With DFT-r2SCAN, we obtain for Y₄PSe₂S (space group P2/m, monoclinic) a lattice parameter a of 6.912 Å, a lattice constant b of 3.999 Å, a unit-cell parameter c of 7.044 Å, a density of 5.204 g/cc, a mean NN distance of 2.790 Å and a cell angle beta (conventional cell) of 109.1 deg. Calculations on RePd5 (space group Cmmm) (-2.4% biaxial strain in the (001) plane) with DFT-r2SCAN yield a lattice parameter a of 3.804 Å, a lattice constant b of 11.39 Å, a unit-cell parameter c of 3.998 Å, a density of 13.77 g/cc, a mean NN distance of 2.645 Å and a shortest Pd–neighbor distance in the first coordination shell of 2.627 Å. With DFT-HSE06, we obtain for NaGaTe₂ (space group P4̄m2, tetragonal) (+1% biaxial strain in the (001) plane) a lattice parameter a of 4.332 Å, a unit-cell parameter c of 7.403 Å, a density of 4.160 g/cc, a mean NN distance of 2.759 Å, a shortest Te–neighbor distance in the first coordination shell of 2.659 Å and a first-shell Te bond distance (max.) of 2.659 Å. Calculations on CaPdGaGe (space group R3m, rhombohedral) with DFT-r2SCAN yield a lattice parameter a of 4.258 Å, a unit-cell parameter c of 16.02 Å, a density of 5.720 g/cc and a mean NN distance of 2.661 Å. Calculations on Bi2RuFeO6 (space group P4/mmm) with DFT-r2SCAN yield a lattice parameter a of 5.582 Å, a unit-cell parameter c of 3.903 Å, a density of 9.162 g/cc, a mean NN distance of 2.122 Å, a shortest Bi–neighbor distance in the first coordination shell of 2.775 Å and a first-shell Bi bond distance (max.) of 2.791 Å. In experiments on ZnO (Fm-3m), a = 4.275 Å (rocksalt, powder, 298 K, quenched to 1 bar, X-ray diffraction) and the density is 6.91 g/cm³ (rock salt). With DFT-HSE06, we obtain for B1 ZnO a lattice parameter a of 4.274 Å, a density of 6.921 g/cc, a mean NN distance of 2.137 Å, a shortest Zn–neighbor distance in the first coordination shell of 2.137 Å and a first-shell Zn bond distance (max.) of 2.137 Å. With r2SCAN+D3(BJ), we obtain for As₄Se₂S₃ (space group C2/c, monoclinic) (-2.4% uniaxial strain along [100]) a lattice parameter a of 9.749 Å, a lattice constant b of 11.16 Å, a unit-cell parameter c of 8.795 Å, a density of 4.071 g/cc, a mean NN distance of 2.298 Å and a shortest Se–neighbor distance in the first coordination shell of 2.355 Å. With DFT-r2SCAN, we obtain for YNi₂B₂ (space group Fddd, orthorhombic) a lattice parameter a of 5.808 Å, a lattice constant b of 9.067 Å, a unit-cell parameter c of 9.292 Å, a density of 6.187 g/cc, a mean NN distance of 2.109 Å and a shortest Y–neighbor distance in the first coordination shell of 2.812 Å. With DFT-r2SCAN, we obtain for Ti₂Nb₃Ru₅ (space group P4/mmm, tetragonal) (at 2.5 GPa) a lattice parameter a of 3.070 Å, a unit-cell parameter c of 15.96 Å, a density of 9.711 g/cc, a mean NN distance of 2.675 Å, a shortest Ti–neighbor distance in the first coordination shell of 2.636 Å and a first-shell Ti bond distance (max.) of 2.642 Å. With DFT-r2SCAN, we obtain for BaLa2O2 (space group I4/mmm) a lattice parameter a of 4.185 Å, a unit-cell parameter c of 19.83 Å, a density of 4.275 g/cc, a mean NN distance of 2.744 Å, a shortest Ba–neighbor distance in the first coordination shell of 4.185 Å and a first-shell Ba bond distance (max.) of 4.185 Å. With r2SCAN+D3(BJ), we obtain for ZrPtS₄ (space group P2/m, monoclinic) (+1% uniaxial strain along [001]) a lattice parameter a of 5.758 Å, a lattice constant b of 3.611 Å, a unit-cell parameter c of 5.986 Å, a density of 5.533 g/cc, a mean NN distance of 2.447 Å and a shortest Pt–neighbor distance in the first coordination shell of 2.417 Å. Calculations on SiH4 (space group C2/c) (at 6 GPa) with HSE06+D3 yield a lattice parameter a of 7.209 Å, a density of 1.276 g/cc, a mean NN distance of 1.470 Å, a shortest H–neighbor distance in the first coordination shell of 1.470 Å and a first-shell H bond distance (max.) of 1.472 Å.